Calculated properties

Crystal & Space group & System & Functional & Atomic volume [A^3/atom] \\
\hline
Ta$_2$AlC & P6$_3$/mmc & at 15 GPa & DFT-PBEsol & 13 \\